[r²SCAN+D3] Mg2GeSe4 [Pnma]: lattice parameter a = 13.395 angstrom, b-axis lattice constant = 7.791 angstrom, cell length c = 6.308 angstrom
[r²SCAN+U] layered LiCoO2: lattice parameter a = 2.807 angstrom, cell length c = 14.002 angstrom [expt.: a = 2.814, c = 14.052 Å (α-NaFeO2 type)]
[optB86b-vdW] CdI2-type PdTe2: lattice parameter a = 4.073 angstrom, cell length c = 5.148 angstrom [expt.: a = 4.037, c = 5.126 Å (Cd(OH)2 type, 293 K, X-ray powder diffraction)]
[MS2] C15 ZrMo2 [Fd-3m]: lattice parameter a = 7.566 angstrom [expt.: a = 7.587 Å (MgCu2 type (C15))]